Computed values

Q: What does r2SCAN+rVV10 give for a Ba-for-Ge substitution in α-germanium telluride (R3m)?
A: The nearest-neighbor Ba-Te distance (charge state 0) is 3.25 Å and the displacement of Ba from the lattice site in charge state 0 is 0.27 Å.